Calculated properties

Formula & Case & Method & E$_{a}$,rev (from separately adsorbed products) [eV] & Saddle-point energy with respect to the gaseous reactant [eV] & Transition-state energy relative to that on the clean surface, both referenced to the gas phase [eV] \\
\hline
N$_{2}$O* → NO* + N* on Rh(111) precovered with 3.0 CH$_{2}$CHCH$_{2}$/nm² & surface cell area 1.01 nm² & RPBE//rev-vdW-DF2 & 1.93 & 0.80 & 0.21 \\